BaSrAuBi (space group F-43m) / HSE06 hybrid DFT / elastic constant C44 13.53 GPa / Poisson's ratio (Hill average) 0.274 / longitudinal speed of sound in a polycrystal 2.754 km/s / transverse speed of sound in a polycrystal 1.538 km/s / elastic Debye temperature 156.9 K
CsNaHgF6 (space group P312) / SevenNet-0 (machine-learned potential) (remark: doubtful: the cell is unstable against strain in DFT) / elastic constant C44 8.60 GPa / Poisson's ratio (Hill average) 0.326 / longitudinal speed of sound in a polycrystal 2.466 km/s / transverse speed of sound in a polycrystal 1.254 km/s / elastic Debye temperature 148.7 K